DFT results

* h-BN (P63/mmc), Mg on B's site next to Si on B's site, at the measured lattice, charge +1, spin 1/2, about C1 symmetry, nucleus: Mg with 4 N at 1.92 to 2.19 Å, part of the defect, 2.0 Å from the atom with the most spin: DD-PBE0 on HSE06 geometries (remark: the isotropic part lacks core polarization) ²⁵Mg isotropic hyperfine coupling constant 6.90 MHz, anisotropic ²⁵Mg hyperfine coupling constant b (A∥ = a + 2b) -0.80 MHz
* bixbyite In2O3 (Ia-3), Mg on In's site next to Si on In's site, charge +1, spin 1/2, on the In site with 6 O at a mean 2.18 Å and the In site with 6 O at a mean 2.19 Å, about C1 symmetry, nucleus: Mg with 5 O at 2.06 to 2.15 Å, part of the defect, 2.13 Å from the atom with the most spin: HSE (remark: a lower, rearranged state exists; the isotropic part lacks core polarization) ²⁵Mg isotropic hyperfine coupling constant 2.34 MHz, anisotropic ²⁵Mg hyperfine coupling constant b (A∥ = a + 2b) -0.27 MHz
* B1 MgO, nitrogen atom occupying an oxygen lattice site neighboring a magnesium vacancy, charge 0, spin 1/2, about Cs symmetry, nucleus: Mg with 5 O at 1.96 to 2.14 Å and 1 N at 2.10 Å, 2.1 Å from the atom with the most spin: DD-PBE0 on HSE06 geometries (remark: this charge is never the stable one; the isotropic part lacks core polarization) ²⁵Mg isotropic hyperfine coupling constant 5.77 MHz, anisotropic ²⁵Mg hyperfine coupling constant b (A∥ = a + 2b) -1.32 MHz
* wurtzite AlN, magnesium atom occupying an aluminum lattice site neighboring a zinc atom occupying an aluminum lattice site, charge 0, spin 1, about Cs symmetry, nucleus: Mg with 4 N at 2.00 to 2.06 Å, part of the defect, 2.06 Å from the atom with the most spin: HSE (remark: the isotropic part lacks core polarization) ²⁵Mg isotropic hyperfine coupling constant 2.42 MHz, anisotropic ²⁵Mg hyperfine coupling constant b (A∥ = a + 2b) -0.52 MHz
* rutile TiO2 (P42/mnm), magnesium atom occupying a titanium lattice site neighboring an oxygen vacancy, charge -1, spin 1/2, about C1 symmetry, nucleus: Mg with 5 O at 1.95 to 2.04 Å, part of the defect, 3.38 Å from the atom with the most spin: HSE (remark: the isotropic part lacks core polarization) ²⁵Mg isotropic hyperfine coupling constant -0.03 MHz, anisotropic ²⁵Mg hyperfine coupling constant b (A∥ = a + 2b) -0.10 MHz
* 4H-SiC, magnesium atom occupying a silicon lattice site neighboring a titanium atom occupying a silicon lattice site, 4H polytype, charge -1, spin 1/2, on the quasi-cubic site of Si and the quasi-cubic site of Si, about C1 symmetry, nucleus: Mg with 4 C at 2.07 to 2.18 Å, part of the defect, 2.18 Å from the atom with the most spin: r2SCAN on HSE06 geometries (remark: the isotropic part lacks core polarization) ²⁵Mg isotropic hyperfine coupling constant 3.57 MHz, anisotropic ²⁵Mg hyperfine coupling constant b (A∥ = a + 2b) -3.14 MHz
* wurtzite GaN (P63mc), Mg on Ga's site next to interstitial F, charge -1, spin 1/2, about Cs symmetry, nucleus: Mg with 1 F at 1.85 Å and 3 N at 2.00 to 2.04 Å, part of the defect, 2.88 Å from the atom with the most spin: HSE (remark: the isotropic part lacks core polarization) ²⁵Mg isotropic hyperfine coupling constant 1.31 MHz, anisotropic ²⁵Mg hyperfine coupling constant b (A∥ = a + 2b) -0.21 MHz
* HfZrO4 (Pc), magnesium atom occupying a hafnium lattice site neighboring an oxygen vacancy, polar orthorhombic phase, Hf and Zr in alternate (001) planes, charge +1, spin 1/2, on the O site with 2 Hf and 1 Zr at a mean 2.11 Å, about C1 symmetry, nucleus: Mg with 6 O at 2.06 to 2.31 Å, part of the defect, 2.21 Å from the atom with the most spin: HSE (remark: this charge is never the stable one; the isotropic part lacks core polarization) ²⁵Mg isotropic hyperfine coupling constant 1.71 MHz, anisotropic ²⁵Mg hyperfine coupling constant b (A∥ = a + 2b) -0.28 MHz
* theta-Al2O3 (C2/m), magnesium atom occupying an aluminum lattice site neighboring an oxygen vacancy, charge 0, spin 1/2, on the O site with 3 Al at a mean 1.83 Å and the Al site with 6 O at a mean 1.93 Å, about C1 symmetry, nucleus: Mg with 5 O at 1.95 to 2.10 Å, part of the defect, 3.33 Å from the atom with the most spin: DD-PBE0 on HSE06 geometries (remark: this charge is never the stable one; the isotropic part lacks core polarization) ²⁵Mg isotropic hyperfine coupling constant -6.97 MHz, anisotropic ²⁵Mg hyperfine coupling constant b (A∥ = a + 2b) -1.13 MHz
* β-Si3N4 (P63/m), magnesium atom occupying a silicon lattice site neighboring an oxygen interstitial, charge -1, spin 1/2, about Cs symmetry, nucleus: Mg with 4 N at 1.91 to 2.22 Å and 1 O at 2.25 Å, part of the defect, 2.25 Å from the atom with the most spin: HSE (remark: the isotropic part lacks core polarization) ²⁵Mg isotropic hyperfine coupling constant 2.33 MHz, anisotropic ²⁵Mg hyperfine coupling constant b (A∥ = a + 2b) -0.17 MHz